## NpNiSr2S5 (#36)
r2SCAN shifted to the HSE06 gap results
refractive index at 589 nm (along a): 2.86
refractive index at 589 nm (along b): 2.67
refractive index at 589 nm (along c): 2.53

## GaMgTlF6 (#74)
r2SCAN shifted to the HSE06 gap + spin-orbit coupling results
refractive index at 589 nm (along a): 1.57
refractive index at 589 nm (along b): 1.58
refractive index at 589 nm (along c): 1.58

## MnCuTlSe2 (#119)
r2SCAN shifted to the HSE06 gap results
refractive index at 589 nm (across c): 3.59
refractive index at 589 nm (along c): 3.44

## Bi2GdO4Cl (#123)
r2SCAN shifted to the HSE06 gap results
refractive index at 589 nm (across c): 2.30
refractive index at 589 nm (along c): 2.21

## KBi(C2O4)2·5H2O (#43)
r2SCAN+rVV10 shifted to the HSE06 gap results
refractive index at 589 nm (along a): 1.65
refractive index at 589 nm (along b): 1.69
refractive index at 589 nm (along c): 1.66

## TaF5 (tantalum pentafluoride) (#9)
r2SCAN+rVV10 shifted to the HSE06 gap results
refractive index at 589 nm (along c): 1.54
refractive index at 589 nm (along b): 1.61
refractive index at 589 nm (perpendicular to the bc plane): 1.63

## Ag3AsS3 (R3c)
r2SCAN shifted to the HSE06 gap results
refractive index at 589 nm (across c): 3.04
refractive index at 589 nm (along c): 2.79
expt.: refractive index 2.979 (proustite, at 671 nm, in the basal plane, Li line), refractive index 2.792 (proustite, at 589 nm, along c)

## Sc3US6 (P21/m)
r2SCAN shifted to the HSE06 gap results
refractive index at 589 nm (along b): 2.78
refractive index at 589 nm (nearly perpendicular to the ab plane): 2.91
refractive index at 589 nm (at 4° from a): 3.02

## PaCoTe2 (#160)
r2SCAN+rVV10 shifted to the HSE06 gap results
refractive index at 589 nm (across c): 4.12
refractive index at 589 nm (along c): 3.25

## BiCO3 (#166)
r2SCAN+rVV10 shifted to the HSE06 gap results
refractive index at 589 nm (across c): 2.37
refractive index at 589 nm (along c): 2.81

## Na2HfBr6 (P-31m)
r2SCAN+rVV10 shifted to the HSE06 gap results
refractive index at 589 nm (across c): 1.91
refractive index at 589 nm (along c): 1.92

## ordered Mg0.5Zn0.5Te (#160)
r2SCAN+rVV10 shifted to the HSE06 gap results
refractive index at 589 nm (across c): 2.73
refractive index at 589 nm (along c): 2.67

## PbMnPuO5 (C2/c)
r2SCAN+U shifted to the HSE06 gap results
refractive index at 589 nm (at 57° from a): 2.60
refractive index at 589 nm (at 31° from c): 3.22
refractive index at 589 nm (along b): 3.42

## In2BaP2 (#194)
r2SCAN+rVV10 shifted to the HSE06 gap results
refractive index at 589 nm (across c): 3.84
refractive index at 589 nm (along c): 4.43

## C13H12N4O (#4)
r2SCAN+rVV10 shifted to the HSE06 gap results
refractive index at 589 nm (at 24° from a): 1.68
refractive index at 589 nm (along b): 1.86
refractive index at 589 nm (at 27° from c): 1.89

## BaMnP2S8 (P-3)
r2SCAN shifted to the HSE06 gap results
refractive index at 589 nm (across c): 2.85
refractive index at 589 nm (along c): 2.90

## TiCsF5 (#71)
r2SCAN shifted to the HSE06 gap results
refractive index at 589 nm (along a): 1.42
refractive index at 589 nm (along b): 1.48
refractive index at 589 nm (along c): 1.49

## YAlO3 (yttrium orthoaluminate) (#26)
r2SCAN shifted to the HSE06 gap results
refractive index at 589 nm (along a): 1.91
refractive index at 589 nm (along b): 1.88
refractive index at 589 nm (along c): 1.89
expt.: YAlO3 (Pnma): refractive index 1.95 (single crystal, at 370 nm, Ce-activated); YAlO3 (orthorhombic, Pnma): refractive index 1.938 (single crystal, at 589 nm, birefringent)

## C12H11IO (P-1)
r2SCAN+rVV10 shifted to the HSE06 gap results
refractive index at 589 nm (nearly perpendicular to the ac plane): 1.77
refractive index at 589 nm (at 37° from c): 1.83
refractive index at 589 nm (at 36° from a): 1.92

## Zn3MgCsAs2P (#25)
r2SCAN shifted to the HSE06 gap results
refractive index at 589 nm (along a): 3.38
refractive index at 589 nm (along b): 3.46
refractive index at 589 nm (along c): 3.23

## Al2La2GeS8 (#36)
r2SCAN shifted to the HSE06 gap results
refractive index at 589 nm (along a): 2.50
refractive index at 589 nm (along b): 2.55
refractive index at 589 nm (along c): 2.47

## Co3Tl2Br8 (#12)
r2SCAN+U+rVV10 shifted to the HSE06 gap results
refractive index at 589 nm (along b): 2.07
refractive index at 589 nm (at 4° from c): 2.09
refractive index at 589 nm (nearly perpendicular to the bc plane): 2.17

## YBiO2Se (P21/m)
r2SCAN shifted to the HSE06 gap + spin-orbit coupling results
refractive index at 589 nm (along b): 2.76
refractive index at 589 nm (nearly perpendicular to the bc plane): 2.79
refractive index at 589 nm (at 3° from c): 2.97

## Nb2CuLaO7Cl (#55)
r2SCAN shifted to the HSE06 gap results
refractive index at 589 nm (along a): 2.11
refractive index at 589 nm (along b): 2.18
refractive index at 589 nm (along c): 2.20

## K3LiMg2Cl8 (P-3m1)
r2SCAN+rVV10 shifted to the HSE06 gap results
refractive index at 589 nm (across c): 1.60
refractive index at 589 nm (along c): 1.62

## VCuK2S4 (#70)
r2SCAN+rVV10 shifted to the HSE06 gap results
refractive index at 589 nm (along a): 2.81
refractive index at 589 nm (along b): 2.52
refractive index at 589 nm (along c): 2.41

## IrLi3H6 (#62)
r2SCAN shifted to the HSE06 gap results
refractive index at 589 nm (along a): 2.03
refractive index at 589 nm (along b): 2.03
refractive index at 589 nm (along c): 1.98

## HgCeK2S4 (#10)
r2SCAN+rVV10 shifted to the HSE06 gap results
refractive index at 589 nm (at 18° from c): 2.45
refractive index at 589 nm (at 38° from a): 2.53
refractive index at 589 nm (along b): 2.77

## Cd4LiF10 (#12)
r2SCAN shifted to the HSE06 gap results
refractive index at 589 nm (at 34° from c): 1.57
refractive index at 589 nm (along b): 1.57
refractive index at 589 nm (at 29° from a): 1.81

## MnLa3SrLiO8 (#38)
r2SCAN+U shifted to the HSE06 gap results
refractive index at 589 nm (along a): 2.15
refractive index at 589 nm (along b): 2.15
refractive index at 589 nm (along c): 2.23

## Zn3AsP (P21/m)
r2SCAN shifted to the HSE06 gap results
refractive index at 589 nm (at 16° from c): 3.73
refractive index at 589 nm (at 18° from a): 4.11
refractive index at 589 nm (along b): 4.54

## Ba2MgBiAs (Cmc21)
r2SCAN shifted to the HSE06 gap + spin-orbit coupling results
refractive index at 589 nm (along a): 3.52
refractive index at 589 nm (along b): 3.78
refractive index at 589 nm (along c): 3.80